DFT results

When PbBi2TiO6 [R3] ((0001)-plane biaxial strain: -1%) is calculated with LDA+U, the theoretical band gap is 1.94 eV.
When Si6GeC5 [P31m] ((0001)-plane biaxial strain: -2%) is calculated with HSE06@PBE, the theoretical band gap is 2.02 eV.